Calculated properties

Formula	Symmetry	Case	Functional	Remark	Result
Ti<sub>5</sub>NbC<sub>6</sub>	C2/m	-	DFT (r2SCAN)	-	mass density 5.42 g/cm3; energy above the lowest-energy combination of other phases -3 meV/atom; energy of cohesion 7.24 eV/atom; Fermi-level density of states 0.19 per eV per atom
Zn<sub>3</sub>Ge<sub>2</sub>As<sub>4</sub>P<sub>2</sub>H<sub>4</sub>	I-42d	-	r²SCANh	-	magnetic moment 0.00 Bohr magnetons per atom
ZnGaPS	P3m1	-	DFT (r2SCAN)	-	mass density 4.11 g/cm3; energy above the lowest-energy combination of other phases 27 meV/atom; energy of cohesion 3.39 eV/atom
Ba<sub>3</sub>GeO	Pm-3m	(1 1 0) surface plane	r²SCAN+rVV10	-	work function φ 1.81 eV
Li<sub>5</sub>Nb<sub>5</sub>WO<sub>18</sub>	P1	gap: HSE06, wavelength: 546, thickness: 500	r²SCAN with independent particles and HSE06's gap, at long wavelengths	-	static refractive index in the independent-particle approximation 2.05; long-wavelength birefringence in the independent-particle approximation 0.246
FeCoSi<sub>2</sub>	P2<sub>1</sub>/m	(0 1 0) surface plane	DFT (r2SCAN)	-	work function φ 4.46 eV
Pb<sub>2</sub>ZnO<sub>3</sub>	Cmc2<sub>1</sub>	(1 0 0) surface plane	DFT (r2SCAN)	-	specific surface energy 0.06 J/m2
Cs<sub>3</sub>TaO<sub>4</sub>	P6<sub>3</sub>mc	(21-30) surface plane	DFT (r2SCAN)	-	specific surface energy 0.11 J/m2
SrPt3Ga6	P21/m	-	DFT (r2SCAN)	-	mass density 9.49 g/cm3; energy above the lowest-energy combination of other phases 48 meV/atom; energy of cohesion 4.26 eV/atom; Fermi-level density of states 0.40 per eV per atom
CsSbTe<sub>4</sub>	P2<sub>1</sub>/c	-	Boltzmann equation in r²SCAN+rVV10	-	off-diagonal share of the lattice thermal conductivity at 300 K from r2SCAN Boltzmann transport 55.51 %; κ<sub>L</sub>,max/κ<sub>L</sub>,min at 300 K (r2SCAN, BTE) 1.48; 300 K lattice thermal conductivity (LTC) in the lowest-κ direction from r2SCAN Boltzmann transport calculations 0.19 W/m-K; mean fractional phonon linewidth at T = 300 K from r²SCAN Boltzmann transport calculations 7.56 %; average lattice thermal conductivity at 300 K (r2SCAN+rVV10) 0.23 W/m-K
PtSnS	P2<sub>1</sub>3	(1 1 1) surface plane	DFT (r2SCAN)	may be polar	specific surface energy 1.09 J/m2
La2BeO4	P21/c	(101) surface	DFT (r2SCAN)	-	specific surface energy 0.92 J/m2
Ti<sub>3</sub>BeB<sub>5</sub>	R32	-	DFT (r2SCAN)	-	electrical resistivity at 300 K 6.8 micro-ohm cm
PbSn<sub>3</sub>As<sub>4</sub>	Cmmm	spin-orbit: if heavy	the Boltzmann equation for a metal (r²SCAN, scaled by Ziman's formula, with PBEsol's spin-orbit correction)	-	Ziman resistivity ρ<sub>e</sub>-ph at T = 77 K (r²SCAN plus SOC correction, if any) 3.15 micro-ohm cm
ordered NaIn<sub>0.5</sub>Ga<sub>0.5</sub>Sn<sub>2</sub>	P2<sub>1</sub>	-	r²SCAN+rVV10	-	bulk modulus B<sub>0</sub> 40 GPa
PtGeIrAsS2	Pca21	-	r²SCAN+rVV10	-	calculated smallest direct band-gap energy E<sub>g</sub>,dir 1.58 eV
BPH6	Pmn21	(110) surface	r²SCAN+rVV10	-	IP 7.45 eV
MgSi<sub>10</sub>C<sub>10</sub>	R3m	(0001) surface plane	DFT (r2SCAN)	may be polar	specific surface energy 1.57 J/m2
Mn2Co4GeSi	P4/mmm	-	DFT (r2SCAN)	-	mass density 8.29 g/cm3; energy above the lowest-energy combination of other phases 2 meV/atom; energy of cohesion 4.60 eV/atom; Fermi-level density of states 0.29 per eV per atom
MgTi<sub>2</sub>N<sub>3</sub>	C2/m	-	DFT (r2SCAN)	-	modulus of rigidity (G) 192 GPa; E 458 GPa
Ho3Sc2Al4	P63/mcm	-	DFT (r2SCAN)	-	cell volume per atom 22.8 Å3/atom
LaRuOsB<sub>2</sub>	F222	-	DFT (r2SCAN)	-	bulk modulus B<sub>0</sub> 187 GPa
CuAu-ordered In<sub>0.5</sub>Al<sub>0.5</sub>As	-	-	r²SCAN+rVV10, at 300 K with vibrations	-	V(300 K) from r2SCAN with phonon contributions 25.37 Å3/atom
AgCd4P11	F-43m	-	r²SCAN+rVV10	-	modulus of rigidity (G) 23 GPa; E 60 GPa